Calculations on Cd on the Al site (site 1 of 5) in Al7La2Mg in P-4m2 (1 out of 28) with DFT-LDA yield a mean density of states in a window of roughly ±0.4 eV centred on EF of 0.467 states/eV per atom. Calculations on Mg2Ga in P31c with hybrid DFT (HSE06) yield a mean density of states in a window of roughly ±0.4 eV centred on EF of 0.279 states/eV per atom. With DFT (PBEsol), we obtain for neutral La on the Al site in Al4RhLa2Ge2 in C2/m (36-atom supercell) a mean density of states in a window of roughly ±0.4 eV centred on EF of 0.432 states/eV per atom. With MN15-L, we obtain for neutral Ta on the Hf site (site 1 of 2) in TaHf3Se8 in P-3m1 (36-atom supercell) a mean density of states in a window of roughly ±0.4 eV centred on EF of 0.310 states/eV per atom. Calculations on NiMg in P63/mmc with DFT (PBEsol) yield a mean density of states in a window of roughly ±0.4 eV centred on EF of 0.768 states/eV per atom. With DFT (r2SCAN), we obtain for Sn on the Ir site in B2 AlIr (1 out of 16) a mean density of states in a window of roughly ±0.4 eV centred on EF of 0.369 states/eV per atom. With DFT-LDA, we obtain for a neutral C interstitial in Ta6Mo5Co in Immm (24-atom cell) a mean density of states in a window of roughly ±0.4 eV centred on EF of 0.633 states/eV per atom. With DFT (r2SCAN), we obtain for Sn3In7 in P63mc (remark: doubtful: it relaxed to a cell whose proportions differ from the given one's by over 8%) a mean density of states in a window of roughly ±0.4 eV centred on EF of 0.468 states/eV per atom.